α-Fe2O3
functional: r2SCAN meta-GGA
remark: in its own antiferromagnetic order
net magnetic moment: 0.0 μB/atom
lab value: saturation moment per atom = 0.002 μB (α (hematite), in a saturating field, along perpendicular to [111], weak ferromagnetic moment of canted antiferromagnet)

LaPdBi (space group F-43m)
functional: r2SCAN meta-GGA
formation energy: -1.1 eV/atom

B1 YbAs
functional: rVV10
isotropic shear modulus: 30.5 GPa
isotropic Young's modulus: 78.1 GPa
isotropic Poisson's ratio: 0.282
elastic constant C11: 146 GPa
elastic constant C12: 16.5 GPa
elastic constant C13: 16.5 GPa
lab value: C11 = 250.5 GPa (NaCl structure, single crystal, Brillouin scattering), C12 = 147.8 GPa (NaCl structure, single crystal, Brillouin scattering)

A15 V3Sn (space group Pm-3n)
functional: rev-vdW-DF2
spin moment of V: 0.00 μB

rocksalt TiN (space group Fm-3m)
functional: GGA-PBEsol
elastic constant C33: 648 GPa
elastic constant C44: 171 GPa
elastic constant C66: 171 GPa
lab value: C44 = 163 GPa (cubic)

B1 O2 Rb1 (space group R-3c)
functional: MS2
formation energy: -2.3 eV/atom
lab value: formation enthalpy = -232 kcal/mol (298 K)

sulvanite Cu3NbS4 (space group P-43m)
functional: vdW-DF3-opt2
formation energy: -0.6 eV/atom

V2CAs MAX phase
functional: revTPSS
spin moment of V: 0.00 μB